Within DFT-HSE06, FeInO3 [R32] is found to have a calculated minimum direct energy gap of 3.76 eV and a calculated band gap including spin-orbit coupling of 3.72 eV. Within DFT-HSE06, rhombohedral Al4C3 is found to have a calculated minimum direct energy gap of 2.89 eV. Li3ScF6 [P-3c1] was studied in r²SCAN0, where its calculated minimum direct energy gap equals 10.70 eV, its calculated density equals 2.94 g/cc and its decomposition energy (negative if stable) equals 12 meV per atom. Within r²SCAN+rVV10, AlCrO4F [Pnma] is found to have a calculated minimum direct energy gap of 2.68 eV. BaV3NS4 [P21] was studied in DFT-HSE06, where its calculated minimum direct energy gap equals 1.03 eV and its calculated density equals 3.80 g/cc. Within r²SCAN+rVV10, ScTaO3S [P-1] is found to have a calculated minimum direct energy gap of 2.53 eV. Within r²SCAN+rVV10, AlHTe [P21/c] is found to have a calculated minimum direct energy gap of 2.47 eV. MgBe2H6 [C2/c] was studied in DFT-HSE06, where its calculated minimum direct energy gap equals 6.16 eV. Within r²SCAN+U, Ca4NiO5 [P-3m1] is found to have a calculated minimum direct energy gap of 3.94 eV. YReNSeF2 [P-1] was studied in r²SCAN+rVV10, where its calculated minimum direct energy gap equals 1.42 eV. Within DFT-r2SCAN, Be2B6O11 [P-1] is found to have a calculated minimum direct energy gap of 7.40 eV. Within DFT-HSE06, NaSbF6 [P21/c] is found to have a calculated minimum direct energy gap of 7.81 eV.